Computed values

With PBEsol, we obtain for tetragonal (P42/nmc) ZrO2 with Nb on 12.5% of the cation sites and N on 6.25% of the anion sites (stress-free, one quasi-random Zr28Nb4O60N4 cell) (remark: not checked against measurements) a smallest pseudocubic lattice constant of 5.066 Å, an intermediate-length cell edge in the pseudocubic setting of 5.072 Å and a length of the longest pseudocubic cell edge of 5.195 Å.

With PBEsol, we obtain for orthorhombic antipolar ZrO₂ (space group No. 61, Pbca) containing germanium on 6.25% of its cation sites (on a (111) polar-phase template at -1% epitaxial strain, in its own energetically favored orientation, one Zr₃₀Ge₂O₆₄ quasirandom configuration) (remark: not checked against measurements) a smallest pseudocubic lattice constant of 5.004 Å, an intermediate-length cell edge in the pseudocubic setting of 5.043 Å and a length of the longest pseudocubic cell edge of 5.227 Å.

Calculations on monoclinic Hf₀.₅Zr₀.₅O₂ (P21/c) alloyed with Al and W at 12.5% and 6.25% of the metal sites, respectively (0 GPa, Hf₁₃Zr₁₃Al₄W₂O₆₄ quasirandom supercell, single configuration) with r2SCAN (remark: not checked against measurements) yield a smallest pseudocubic lattice constant of 5.087 Å, an intermediate-length cell edge in the pseudocubic setting of 5.100 Å and a length of the longest pseudocubic cell edge of 5.333 Å.

With PBEsol, we obtain for tetragonal (P42/nmc) Hf0.5Zr0.5O2 with Be on 3.12% of the cation sites and compensating vacancies on 1.56% of the O sites (clamped to the polar phase's (001) plane at -2% biaxial strain, in its own lowest orientation, one quasi-random Zr16Hf15BeO63 cell) (remark: not checked against measurements) a smallest pseudocubic lattice constant of 4.932 Å, an intermediate-length cell edge in the pseudocubic setting of 5.103 Å and a length of the longest pseudocubic cell edge of 5.132 Å.